compound  symmetry  system  theory  theoretical energy band gap [eV]  experimental value
tetragonal Sr2Cu2MgO2Se2  I4/mmm, no. 139  at 8 GPa  DFT-PBEsol  1.71  -
monoclinic ordered InGaTe1.5Se1.5  Cm, no. 8  on the lattice of In2Ga2Te3S3  HSE06+D3(BJ)  1.07  -
2H-YCuO2  P63/mmc  -  DD-RSH-CAM  4.93  YCuO2 (phase not stated): optical gap 3.5 eV
orthorhombic ordered Ge0.5Sn0.5S0.5Se0.5  Pmm2, no. 25  -  DFT (LDA)  0.21  -